First-principles data

Q: What does PBE0-D3(BJ) give for gaseous AuCl(NCMe) (NCMe: acetonitrile)?
A: The R(Au-Cl), central atom-ligand is 2.217 Å, the R(Au-N), central atom-ligand is 1.959 Å, the central Au atomic charge from intrinsic atomic orbitals is 0.45 e and the q_Bader(Au), central atom is 0.41 e.

Q: What does LDA give for rutile TiO2 ((111) film at +2% biaxial strain, space group C2/c) (remark: not checked against measurements; functionals give different space groups)?
A: The strain energy with respect to the stress-free structure is 30.4 meV per formula unit and the average in-plane stress σ_avg (> 0 for tension) is 7.4 GPa.

Q: What does DD-r2SCAN + one-dimensional multiphonon theory with HSE06 coupling give for N on Ga's site in wurtzite GaN in P63mc (net spin 1 μB at charge -1 and 2 μB at charge -2) (remark: the spin is unsure; such values missed their lab check badly, and real capture can be far faster)?
A: The direct multiphonon electron capture cross-section at room temperature, charge state -1 is 4.3e-18 cm².

Task: estimate the r2SCAN-D4//ωB97X-D3(BJ) result for the gas-phase bond fission of SnBrI2 yielding SnBrI + I (remark: not checked against measurements).
Answer: bond cleavage energy at 0 K 1.11 eV

Q: What does r2SCAN on r2SCAN+rVV10 geometries give for one Xe atom in hydrogenated amorphous silicon nitride (SiN:H) with 20% H (modelled as Si44N62H26) (at one cell's bottleneck, in a ring of 7 Si and 7 N atoms, centred 1.38 Å from the nearest atom of the undisturbed glass, closest contact Xe to H 2.28 Å) (remark: not checked against measurements; the glass is a bond-switching model; bonds of the glass change; counted from a lower form of the glass)?
A: The migration barrier from the lowest-energy site to the highest saddle point on the most favorable path through the glass is 5.58 eV.

Task: estimate the r2SCAN+rVV10 result for the reaction MoO2Cl2 → MoO2Cl* + Cl* at a full inhibitor layer of acetylacetone (enol) (bound by Hacac → C5H7O2* + ½ H2; 2.7 per nm²) on clean W(110) surface (1.48 nm² of surface per supercell) (remark: not checked against measurements).
Answer: ΔE_rxn (separated reactants → adsorbed products) -2.66 eV

Q: What does LAK on r2SCAN geometries give for an O atom (bonded to 1 In and 2 Ga at 1.85 to 2.08 Å) in a-InGaZnO4 (cooling rate 270 K/ps) (no defects, quench #8) (remark: such values missed their lab check; a learned potential made the glass)?
A: The NQCC C_Q for ¹⁷O is 5.05 MHz.

Task: estimate the r2SCAN result for hydrogen grain-boundary diffusion along the CSL Σ5 (210)[001] symmetric tilt boundary in face-centred cubic rhodium (remark: this method missed its lab check).
Answer: activation energy Q for diffusion parallel to [001], incl. any defect formation 0.31 eV, activation energy Q for diffusion parallel to [1-20], incl. any defect formation 0.39 eV, minimum activation energy over directions, referenced to bulk diffusion -0.07 eV and segregation-corrected activation energy difference, Qgb + E_seg − Q_bulk (easiest direction) -0.53 eV

Q: What does r2SCAN+rVV10 give for the 180° domain wall on (21-30) in wurtzite Al0.870B0.130N (an IDB* with a kink every 2½ cells, whose step moves those kinks, one random arrangement of 216 sites)?
A: The average bond length of Al in the domain interior is 1.881 Å, the average bond length of B in the domain interior is 1.656 Å, the Al mean bond length (domain wall) is 1.876 Å and the B mean bond length (domain wall) is 1.640 Å.

Task: estimate the r2SCAN result for an O atom (bonded to 2 Ga and 1 Zn at 1.86 to 2.01 Å) in amorphous 1:1:2 indium-gallium-zinc oxide (no defects, quench #3) (remark: such values missed their lab check; a learned potential made the glass).
Answer: NQCC C_Q for ¹⁷O 4.64 MHz and quadrupole asymmetry parameter η 0.39

Task: estimate the RPBE ΔSCF on r2SCAN+rVV10 geometries result for a Mo atom (bonded to O and 4 Cl, and to Al and Ru of the surface) of intact adsorbed MoOCl4 on clean (110)-oriented RuAl surface (coverage 1.00 × 10¹⁴ cm⁻²) (remark: not checked against measurements; at best metastable, as a reacted form is lower; less sure for a transition metal in a compound).
Answer: ΔBE(Mo 3d5/2) vs. Mo bonded to O and 4 Cl in MoOCl4(g) (adsorbate-free surface work function added) -6.45 eV

Task: estimate the r2SCAN+rVV10//rev-vdW-DF2 result for the reaction SiCl* + H* → HCl* + Si* on Si-terminated ZrSi2(021) (axes c < a < b) (remark: not checked against measurements).
Answer: energy of reaction with all species adsorbed separately 1.77 eV